Simulation summary

Q: What does HSE06 give for antisite Si on the N sublattice adjacent to a vacant N site in β-silicon nitride (on the N site with 3 Si neighbours at a mean 1.73 Å and the N site with 3 Si neighbours at a mean 1.74 Å, net spin 0 μB at charge 0 and 1 μB at charge -1, in a metastable form at charge -1) (remark: one charge is never the lowest (negative U); such values missed their lab check)?
A: The relaxation energy in charge state 0, from the equilibrium geometry of charge state -1 is 0.75 eV, the Huang–Rhys factor S for relaxation in charge state 0 from the geometry of charge state -1 is 15, the effective phonon frequency ħΩ for charge state 0 in the 0/-1 configuration coordinate diagram is 41 meV, the relaxation energy in charge state -1, from the equilibrium geometry of charge state 0 is 0.74 eV, the Huang–Rhys factor S for relaxation in charge state -1 from the geometry of charge state 0 is 15 and the effective phonon frequency ħΩ for charge state -1 in the 0/-1 configuration coordinate diagram is 41 meV.

Q: What does DD-r²SCAN give for a substitutional Au dopant adjacent to the F interstitial in c-silicon (net spin 0 μB at charge +2 and 1 μB at charge +1) (remark: it has rearranged away from the named sites; such values missed their lab check)?
A: The relaxation energy in charge state +2, from the equilibrium geometry of charge state +1 is 0.10 eV, the Huang–Rhys factor S for relaxation in charge state +2 from the geometry of charge state +1 is 8.0, the effective phonon frequency ħΩ for charge state +2 in the +2/+1 configuration coordinate diagram is 13 meV, the relaxation energy in charge state +1, from the equilibrium geometry of charge state +2 is 0.09 eV, the Huang–Rhys factor S for relaxation in charge state +1 from the geometry of charge state +2 is 8.0 and the effective phonon frequency ħΩ for charge state +1 in the +2/+1 configuration coordinate diagram is 12 meV.

Q: What does r2SCAN give for As substituting for Si adjacent to the H interstitial in α-quartz silica (net spin 1 μB at charge -1 and 0 μB at charge -2, in a metastable form at charge -2) (remark: it has rearranged away from the named sites; one charge is never the lowest (negative U); the pair isn't bound at some charges; one charge would lose its carrier to a band; such values missed their lab check)?
A: The relaxation energy in charge state -1, from the equilibrium geometry of charge state -2 is 1.81 eV and the relaxation energy in charge state -2, from the equilibrium geometry of charge state -1 is 1.20 eV.

Task: estimate the HISS result for the Mn interstitial in zinc-blende Si0.5Ge0.5 [F-43m] (an ordered alloy, net spin 4 μB at charge +1 and 3 μB at charge 0) (remark: the spin is unsure; one charge would lose its carrier to a band; such values missed their lab check).
Answer: relaxation energy in charge state +1, from the equilibrium geometry of charge state 0 0.10 eV, Huang–Rhys factor S for relaxation in charge state +1 from the geometry of charge state 0 5.3, effective phonon frequency ħΩ for charge state +1 in the +1/0 configuration coordinate diagram 18 meV, effective phonon frequency ħΩ for charge state 0 in the +1/0 configuration coordinate diagram 18 meV and 0 K emission peak width (FWHM) for capture of a VBM hole by the 0 charge state 0.09 eV